Compound & Space group & Functional & E_form [eV/atom] \\
\hline
Cd5S2SeTe2 & R3m & GGA-PBEsol & -0.48 \\